DFT results

With HSE06, we obtain for a vacancy–fluorine defect pair (V_Ga–F_i) in hexagonal gallium nitride (charge -1, spin 1/2, about C1 symmetry, nucleus: N with 4 Ga at 1.94 to 1.96 Å, 2.92 Å from the atom with the most spin) a p-orbital spin population in the atom's PAW sphere of 0.027 electrons. With r2SCAN ΔSCF on r2SCAN+rVV10 geometries, we obtain for an S atom (in C2H5S; bonded to C, and to Hf of the surface; accepting an H bond from O) of reacted EtSH (split into C2H5S (on Hf) and H (on O)) on clean m-HfO2(-111) (coverage 0.76 per nm²) (remark: its lab check passed, but had no case like this; other products may be lower) a S 2p3/2 BE (vs. E_vac of the adsorbate-free surface, one-point calibration to experiment) of 166.48 eV. With transition-state theory on r2SCAN+rVV10, we obtain for the reaction O-H* + MoCl5 → O-MoCl4* + HCl at a full inhibitor layer of butylsilane (bound by SiH3(nBu) + H* → SiC4H11* + H2; 2.7 per nm²) on amorphous Al2O3 surface bearing 7.2 OH groups per nm² (1.11 nm² cell, gas at 10 Pa) (remark: not checked against measurements; an unconfirmed saddle; one patch of a glass that a learned potential made; the slab has a lower form; with estimated vibrations) a log10(A / s⁻¹) for the reaction from the adsorbed state at 400 °C of 12.3 and a log10 of the rate constant from the adsorbed state in s⁻¹ at 400 °C of 2.8. With harmonic transition-state theory on optB88-vdW//rev-vdW-DF2, we obtain for CH3O* → CH3* + O* on Cu(111) (remark: the same calculation in rev-vdW-DF2 missed its lab check on barriers) a 200 °C forward rate constant, log10(k/s⁻¹) of -5.4, a 300 °C forward rate constant, log10(k/s⁻¹) of -2.2, a 400 °C forward rate constant, log10(k/s⁻¹) of 0.1 and a lg(k_rev/s⁻¹) at 300 °C, site-normalised, unit coverages of 3.0. Calculations on an O vacancy with added N near the interface of amorphous Al2O3 on amorphous InGaZn4O7 (0.4 Å into the amorphous Al2O3 from interface 2) with HSE06 (remark: one site in one model) yield a net spin moment of the cell at charge -1 of 0.00 μ_B, a nearest-neighbor distance of the N atom, to Al, charge state -1 of 1.832 Å and a Q(N) from IAO analysis, charge state -1 of -1.18 e. Calculations on polar orthorhombic Hf0.5Zr0.5O2 (space group 29) with a cation-site Sn fraction of 6.25% ((111) film at 0% biaxial strain, one quasi-random Hf15Zr15Sn2O64 cell, single domain, axis 1 the long one and 3 along the polarization as counted from fluorite) with r2SCAN (remark: not checked against measurements) yield an effective piezoelectric coefficient d33,f of a clamped film along the film normal of -3.09 pm/V. With r2SCAN+rVV10//PBE0-D3(BJ), we obtain for the gas-phase reaction Rh(EtCp)(chd) → Rh(EtCp) + chd (chd: 1,3-cyclohexadiene) (remark: not checked against measurements) a reaction enthalpy ΔrH at T = 298 K of 360.2 kJ mol⁻¹. Calculations on a silicon vacancy near the interface between SiO2 and Si(001) in model 3 (2.0 Å into the Si from interface 2, at a site bonded to 4 Si, Fermi level at the VBM of Si, against Si) with HSE06 (remark: one site in one model; not checked against measurements) yield a formation energy of the +1 charge state of 3.79 eV. With optB88-vdW//r2SCAN+rVV10, we obtain for the reaction O-H* + Hf(OiPr)4 → O-Hf(OiPr)3* + iPrOH (Hf(OiPr)4 = tetraisopropoxohafnium) on amorphous WO3 surface bearing 4.1 OH groups per square nanometer, a model of the native oxide on W metal (1.46 nm² cell) (remark: not checked against measurements; one patch of a glass that a learned potential made; other bonds change too) a reaction energy to the adsorbed products, relative to the separated reactants of -2.98 eV, an E(separated products) − E(separated reactants) of -1.67 eV and an E_des of the gaseous product of 1.31 eV. Calculations on gaseous FeH(CO)3⁻ (triplet, anion of: tricarbonylhydridoiron) with ωB97X-D3(BJ) (remark: a ground state's spin is unsure) yield a zero point energy (ZPE) of 0.768 eV, a lowest harmonic frequency of 68 cm-1 and a maximum harmonic wavenumber ν̃_max of 2065 cm-1. Calculations on an In atom (bonded to 4 O; 2.59 Å from the defect) at interstitial H (charge +1; as a hydroxyl; nearest metals In at 2.6 Å, In at 2.6 Å, Zn at 3.7 Å, Zn at 3.7 Å and Zn at 3.8 Å) in low-density a-InGaZnO4 (ρ = 4.75 g/cm³) with r2SCAN (remark: such values missed their lab check, which had only other elements; a learned potential made the glass; the sign means little, as η is near 1) yield a C_Q(¹¹⁵In) of -210 MHz and an asymmetry parameter η of the electric field gradient tensor of 0.98. Calculations on copper substituting for hafnium in HfZrO4 (HZO) in P-1 (an ordered alloy) with DD-RSH-CAM (remark: the carriers may be the host's own; a charge may not be stable; a further charge may be stable; this method missed its lab check) yield a highest stable charge state of 3 e.